Sr2Ag2Ga [C2/c] | r²SCAN | density of electronic states g(E) within roughly 0.2 eV on either side of the Fermi level: 0.581 states/eV per atom
MgSc4Al5 [P4/mmm], (110) facet, film thickness 8.9 Å | MVS | density of electronic states g(E) within roughly 0.2 eV on either side of the Fermi level: 0.575 states/eV per atom
NiSn6Bi [C2/m], (110) facet, film thickness 3.4 Å | HSE06 | density of electronic states g(E) within roughly 0.2 eV on either side of the Fermi level: 0.462 states/eV per atom
TaRh3 [P63/mmc] | PBEsol | density of electronic states g(E) within roughly 0.2 eV on either side of the Fermi level: 0.646 states/eV per atom
MgPtCuIn [F-43m], (110) facet, film thickness 11.2 Å | PBEsol | density of electronic states g(E) within roughly 0.2 eV on either side of the Fermi level: 0.358 states/eV per atom
Ag2ClF2 [Fddd], (001) facet, film thickness 7.1 Å | PBEsol | density of electronic states g(E) within roughly 0.2 eV on either side of the Fermi level: 0.504 states/eV per atom
Hf3NbAl2 [P-3m1], (10-10) facet, film thickness 8.3 Å | PBEsol | density of electronic states g(E) within roughly 0.2 eV on either side of the Fermi level: 0.927 states/eV per atom
Sn3AsTe2 [C2/m], (001) facet, film thickness 13.1 Å | r²SCAN+rVV10 | density of electronic states g(E) within roughly 0.2 eV on either side of the Fermi level: 0.386 states/eV per atom
Mg3Y3PtPd2 [P-62m], (10-10) facet, film thickness 6.3 Å | HSE06 | density of electronic states g(E) within roughly 0.2 eV on either side of the Fermi level: 0.626 states/eV per atom
Pd6AuZn2, (010) film, ~11 Å thick ({001} of the parent tetragonal lattice), outermost Pd replaced by Cu | r²SCAN | density of electronic states g(E) within roughly 0.2 eV on either side of the Fermi level: 0.355 states/eV per atom
Hf2Se3 [C2/c], (010) facet, film thickness 16.7 Å | LDA | density of electronic states g(E) within roughly 0.2 eV on either side of the Fermi level: 0.515 states/eV per atom
HgBiAs [P3m1] | LDA | density of electronic states g(E) within roughly 0.2 eV on either side of the Fermi level: 0.248 states/eV per atom | mean Fermi velocity ⟨vF⟩: 7.358 10⁵ m/s